{"compound": "Ni3IrHf4", "space_group": "R-3m", "method": "HSE06", "DOS within ~0.2 eV of E_F [states/eV per atom]": 0.719}
{"compound": "HfSiC2", "space_group": "Pmm2", "method": "optB88-vdW", "DOS within ~0.2 eV of E_F [states/eV per atom]": 0.370, "average electron speed at the Fermi level [10⁵ m/s]": 5.833}
{"compound": "titanium triselenide", "space_group": "Cmcm", "method": "rev-vdW-DF2", "DOS within ~0.2 eV of E_F [states/eV per atom]": 0.242}
{"compound": "AsTe", "space_group": "Fm-3m", "system": "+1% uniaxial strain along [001], other dimensions held", "method": "r²SCAN", "DOS within ~0.2 eV of E_F [states/eV per atom]": 0.487, "average electron speed at the Fermi level [10⁵ m/s]": 15.74, "energy relative to the unstrained structure [meV per atom]": 1.049, "σ_uniaxial (tensile > 0) [GPa]": 1.355}
{"compound": "B2 AlPd", "space_group": "Pm-3m", "method": "rMS-RPBEl", "DOS within ~0.2 eV of E_F [states/eV per atom]": 0.313, "average electron speed at the Fermi level [10⁵ m/s]": 10.58}
{"compound": "CsCl-type CoSi", "space_group": "Pm-3m", "system": "+0.5% uniaxial strain along [111]", "method": "PBEsol+SOC", "DOS within ~0.2 eV of E_F [states/eV per atom]": 0.901, "maximum local spin moment [μ_B]": 0.475, "max. abs. orbital moment on a single atom [μ_B]": 0.012}
{"compound": "In4AuLiLa2", "space_group": "Amm2", "method": "PBEsol", "DOS within ~0.2 eV of E_F [states/eV per atom]": 0.499}
{"compound": "AuAgNi8", "space_group": "P2/m", "method": "HSE06", "DOS within ~0.2 eV of E_F [states/eV per atom]": 0.230, "spin polarization near E_F [%]": -15.99, "maximum local spin moment [μ_B]": 1.123}
{"compound": "Sn4TiZr4Sc", "space_group": "P4/m", "method": "PBEsol", "DOS within ~0.2 eV of E_F [states/eV per atom]": 1.004, "polycrystalline shear modulus in the Voigt-Reuss-Hill approximation [GPa]": 62.33, "Young's modulus (Voigt–Reuss–Hill average) [GPa]": 157.0, "elastic modulus C11 [GPa]": 180.2, "elastic modulus C12 [GPa]": 74.51, "elastic modulus C13 [GPa]": 78.96}
{"compound": "Al6IrLa", "space_group": "P4/mmm", "method": "WC", "DOS within ~0.2 eV of E_F [states/eV per atom]": 0.355}
{"compound": "gamma-TiAl", "space_group": "P4/mmm", "system": "+1% uniaxial strain along [001], other dimensions held", "method": "TPSS", "DOS within ~0.2 eV of E_F [states/eV per atom]": 0.893, "average electron speed at the Fermi level [10⁵ m/s]": 3.732}
{"compound": "In3AuPd", "space_group": "P2/m", "method": "r²SCAN", "DOS within ~0.2 eV of E_F [states/eV per atom]": 0.272}
{"compound": "RuCo2GeSi2", "space_group": "Amm2", "system": "-1% uniaxial strain along [001]", "method": "PBEsol", "remark": "doubtful: the average over energy may be far from the value at the Fermi level itself, and can even change the other way", "DOS within ~0.2 eV of E_F [states/eV per atom]": 0.621}
{"compound": "NbTi2MoN4", "space_group": "R3m", "method": "TASK", "DOS within ~0.2 eV of E_F [states/eV per atom]": 0.440}
{"compound": "Ta2WS4Se2", "space_group": "P-6m2", "system": "(0001) plane strained biaxially by -4.5%, remaining dimensions unchanged", "method": "r2SCAN-L", "DOS within ~0.2 eV of E_F [states/eV per atom]": 0.533}
{"compound": "IrV5", "space_group": "Cmmm", "system": "(100)-plane biaxial strain: -1.5%", "method": "PBEsol", "DOS within ~0.2 eV of E_F [states/eV per atom]": 0.739, "energy relative to the unstrained structure [meV per atom]": 6.941, "mean biaxial stress (tension positive) [GPa]": -5.871}
{"compound": "Ni7Ta", "space_group": "Fm-3m", "method": "r2SCAN-L", "DOS within ~0.2 eV of E_F [states/eV per atom]": 1.062}
{"compound": "Pt2Rh3Fe2", "space_group": "C2/m", "method": "r2SCAN+rVV10", "remark": "not the ground state", "DOS within ~0.2 eV of E_F [states/eV per atom]": 0.886, "spin polarization near E_F [%]": -2.59, "maximum local spin moment [μ_B]": 3.443}
{"compound": "Al4RhCoIr", "space_group": "Amm2", "system": "(001)-plane biaxial strain: +1%", "method": "BEEF-vdW", "DOS within ~0.2 eV of E_F [states/eV per atom]": 0.462, "energy relative to the unstrained structure [meV per atom]": 2.837, "mean biaxial stress (tension positive) [GPa]": 3.100}
{"compound": "SrP6", "space_group": "Pm-3m", "method": "r²SCAN", "DOS within ~0.2 eV of E_F [states/eV per atom]": 0.374}
{"compound": "VGe2", "space_group": "P6222", "system": "+2% biaxial strain in the (0001) plane, other dimensions held", "method": "optB86b-vdW", "remark": "doubtful: the average over energy may be far from the value at the Fermi level itself, and can even change the other way", "DOS within ~0.2 eV of E_F [states/eV per atom]": 0.624}
{"compound": "PtS2", "space_group": "P-3m1", "system": "on the lattice of NiS2", "method": "LDA", "remark": "doubtful: it relaxed to a cell whose proportions differ from the given one's by over 8%", "DOS within ~0.2 eV of E_F [states/eV per atom]": 0.152, "average electron speed at the Fermi level [10⁵ m/s]": 6.561}
{"compound": "Re2GaC", "space_group": "P-6m2", "method": "HSE06", "DOS within ~0.2 eV of E_F [states/eV per atom]": 0.459, "average electron speed at the Fermi level [10⁵ m/s]": 5.966}
{"compound": "IrFe5", "space_group": "Cmmm", "method": "PBEsol", "DOS within ~0.2 eV of E_F [states/eV per atom]": 0.919, "spin polarization near E_F [%]": 21.42, "maximum local spin moment [μ_B]": 2.493}